First-principles data

monoclinic In2Al3BAs6 [Cm, no. 8], germanium substituting for indium (Ge_{In}) (site 2 of 2), 1 in 6 by PBEsol+D3(BJ) (remark: doubtful: it includes the strain energy of another functional's geometry) => ΔE_sub 0.7 eV
CaIrAlGa5 [P4mm] by SevenNet-0 (machine-learned potential) => E_f -0.4 eV per atom
FrZnI3 [Cmc21] by PET-MAD-S 1.6+D3(BJ) (machine-learned potential) => E_f -1.4 eV per atom
tetragonal NaBTiO4 [I-4, no. 82] by MACE-MPA-0 (machine-learned potential) => bulk modulus B_0 55 GPa
trigonal TaNb3W2C3 [P3m1, no. 156], neutral tungsten antisite on the tantalum site (W_{Ta}), 36-atom cell, from the pure elements by LDA (remark: doubtful: it includes the strain energy of another functional's geometry) => ΔE_f 1.0 eV
tetragonal Rb2CdF2Cl2 [I4/mmm, no. 139] by GGA-PBEsol => atomic volume 23 A^3/atom
orthorhombic ordered PbSnSe0.5S0.5Te [Pmm2, no. 25] by LDA (remark: doubtful: it includes the strain energy of another functional's geometry) => ΔH_mix relative to PbSnSeTe (Pmm2) and PbSnSTe (Pmm2) 7.575 meV/atom
tetragonal Ir8Pt [I4/mmm, no. 139] by GGA-PBEsol => atomic volume 14 A^3/atom